Cu₂Ga₂TeSe₃ (C2)
functional: GW (G₀W₀@r2SCAN)
theoretical smallest direct band-gap energy Eg,dir: 1.28 eV
theoretical E_gap with SO coupling: 1.23 eV
theoretical min. direct gap (incl. SOC): 1.23 eV

Ca₂VWO₆ (I4/m)
functional: HSE06
theoretical smallest direct band-gap energy Eg,dir: 1.32 eV